crystal	space group	case	functional	remark	substitution energy E_sub [eV]
MgTiCu4In2	P4/mmm	Pd substituting for Cu, 1 in 16	GGA-PBEsol	-	-1.1
Cu3Au-type MnNi3	-	W-on-Mn substitution, substitution level 1/8	PET-OMat-S (machine-learned potential)	-	0.0
tetragonal barium molybdate	-	Sb-on-Mo substitution, substitution level 1/8	HSE06 hybrid DFT	doubtful: it includes the strain energy of another functional's geometry	6.6
Nb6RhAu	Pm-3	Pt substituting for Au, 1 in 4	optB86b-vdW	doubtful: it includes the strain energy of another functional's geometry	-1.1
Be2Cd2Zn3S7	Cm	In-on-Cd substitution (site 2 of 2), substitution level 1/6	optB88-vdW	doubtful: it includes the strain energy of another functional's geometry	1.2
WC-type ruthenium monoboride	-	Pb-on-Ru substitution, substitution level 1/18	MACE-MPA-0 (machine-learned potential)	-	4.7
ScTiCu4Al2	P4/mmm	Si-on-Al substitution (14-fold site), substitution level 1/8	PET-MAD-S 1.6 (machine-learned potential)	-	0.4
Ta2VRu5	Pbam	Ti-on-vanadium substitution, substitution level 1/4	DFT-LDA	doubtful: it includes the strain energy of another functional's geometry	-0.7
rhombohedral yttrium oxychloride	-	Br-on-Cl substitution, substitution level 1/8	rVV10	-	0.5
ordered In0.5Ga0.5P	P-4m2	Sn-on-Ga substitution (site 3 of 3), substitution level 1/8	DFT-LDA	doubtful: it includes the strain energy of another functional's geometry	1.5
BaYAgTe3	Cmcm	Cs-on-Ba substitution, substitution level 1/6	GGA-PBEsol	-	2.1
In5Ga2As7	P1	Te-on-As substitution (site 7 of 7), substitution level 1/14	r2SCAN meta-GGA	doubtful	0.6
Sc3Co2Ga	P4/mmm	Mn-on-Co substitution, substitution level 1/8	GGA-PBEsol	-	1.0
PdTl2	I4/mcm	Li substituting for Pd, 1 in 8	DFT-LDA	doubtful: it includes the strain energy of another functional's geometry	-0.2
stannite-type Cu2ZnSiTe4	-	Ag-on-Zn substitution, substitution level 1/4	PET-OMAD-S (machine-learned potential)	-	0.7
MgSc6SnN8	P-42m	Nb-on-Sn substitution, substitution level 1/4	r2SCAN meta-GGA	-	-2.1
Sc3GaCN	P-3m1	Ge-on-Ga substitution, substitution level 1/6	r2SCAN meta-GGA	-	-0.5
ordered Hf0.8Zr0.2S2	P-3m1	Sn-on-Hf substitution (site 2 of 2), substitution level 1/12	PET-OMat-S+D3(BJ) (machine-learned potential)	-	4.0
Ga7AlSe6S2	P3m1	Te substituting for S (next to 3 Ga), 1 in 6	rVV10	-	0.8
BaNi2Ge	P6_3/mmc	As-on-Ge substitution, substitution level 1/8	PET-OMAD-S (machine-learned potential)	-	-0.4
mullite-type Bi2Al4O9	-	Sb-on-Bi substitution, substitution level 1/4	r2SCAN meta-GGA	-	-0.2
W2N3	P63/mmc	S substituting for N (3-fold site), 1 in 24	HSE06 hybrid DFT	doubtful: it includes the strain energy of another functional's geometry	-2.2
RhPt2CuAl8	P422	Zn-on-Al substitution, substitution level 1/16	r2SCAN meta-GGA	doubtful: it includes the strain energy of another functional's geometry	0.5
Ti4TaAl5	P4/mmm	Ga-on-Al substitution (site 2 of 3), substitution level 1/20	r²SCAN-L	doubtful: it includes the strain energy of another functional's geometry	0.1
CdZn2SeTe2	Cm	As-on-Te substitution (next to 2 Cd and 2 Zn), substitution level 1/12	r2SCAN meta-GGA	doubtful	1.3
Pd13Si2	P-1	Ge-on-Si substitution, substitution level 1/4	r2SCAN meta-GGA	-	0.6
CaCu2O3	Pmmn	Cl-on-O substitution (4-fold site), substitution level 1/24	SevenNet-0 (machine-learned potential)	-	1.6
TiSe2 (titanium diselenide)	C2/m	Ta-on-Ti substitution, substitution level 1/12	HSE06+D3(BJ)	doubtful: it includes the strain energy of another functional's geometry	1.2
L12 titanium trialuminide	Pm-3m	In-on-Al substitution, substitution level 1/24	r²SCAN+SOC	-	0.8
V3Ir5	Amm2	Rh-on-Ir substitution (site 2 of 3), substitution level 1/20	r2SCAN meta-GGA	-	0.2
tiemannite (mercury selenide)	-	Li-on-Hg substitution, substitution level 1/16	GGA-PBEsol	-	-1.1
Ta4CuTe4Se4	I-4m2	W-on-Ta substitution, substitution level 1/8	GGA-PBEsol	-	0.7